First-principles data

Q: What does HSEsol give for TeSe5 (P1, triclinic) (remark: doubtful: it includes the strain energy of another functional's geometry)?
A: The energy relative to the C2 ordering with 33% unlike pairs is -5.854 meV per atom.